Calculated properties

When In2SeS2 [I41md] is calculated with r²SCAN+rVV10, the average volume per atom is 30.2 A^3/atom.